{"compound": "(11-20) CaCoGa4Ni2 surface", "space_group": "R-3m", "system": "film thickness 6.0 Å", "method": "HSE", "remark": "doubtful: it includes the strain energy of another functional's geometry", "surface energy γ [J m-2]": 1.26}
{"compound": "Rb2CdSbH", "space_group": "P21/m", "system": "(010) surface, 9.4 Å film", "method": "r2SCAN+SOC", "theoretical minimum direct energy gap [eV]": 1.397}
{"compound": "(10-10) CrKS2 surface", "space_group": "P-3m1", "system": "film thickness 9.3 Å", "method": "HSE", "electron affinity [eV]": 3.17}
{"compound": "LaRhC2", "space_group": "P41", "system": "neutral Rh vacancy, 32-atom cell, from the pure elements", "method": "r2SCAN+rVV10+SOC", "remark": "doubtful: it includes the strain energy of another functional's geometry", "E_form [eV]": 2.17}
{"compound": "AlCoNbRu", "space_group": "P4mm", "system": "neutral Vac_Al (site 2 of 3), 48-atom supercell, referenced to the pure elements", "method": "r2SCAN+rVV10", "remark": "not the ground state; doubtful: it includes the strain energy of another functional's geometry", "E_form [eV]": 4.09}
{"compound": "ScNi2P2", "space_group": "P-3m1", "method": "r2SCAN+rVV10", "D(E) averaged from about 0.4 eV below to about 0.4 eV above EF [states/eV per atom]": 0.683}
{"compound": "Ga6Al2P3As5", "space_group": "Pm", "system": "neutral Ga-on-Al antisite (site 1 of 2), 32-atom cell, from the pure elements", "method": "GGA-PBEsol", "E_form [eV]": 0.25}
{"compound": "Ru3Co3Rh2", "space_group": "Pmm2", "method": "GGA-PBEsol", "volume [Å^3/atom]": 12.3}
{"compound": "(11-20) BGa4P5 surface", "space_group": "R3m", "system": "film thickness 3.7 Å", "method": "PET-OMat-S (machine-learned potential)", "surface energy γ [J m-2]": 0.46}
{"compound": "InNZr2", "space_group": "Cmcm", "method": "GGA-PBEsol", "theoretical bandgap energy [eV]": 0.00}
{"compound": "La3Pt4Zn4", "space_group": "Immm", "method": "PET-OMAD-S (machine-learned potential)", "heat of formation [eV per atom]": -0.86}
{"compound": "(010) IrSi surface", "space_group": "P21/c", "system": "film thickness 6.8 Å", "method": "HSE", "remark": "doubtful: it includes the strain energy of another functional's geometry", "surface energy γ [J m-2]": 2.23}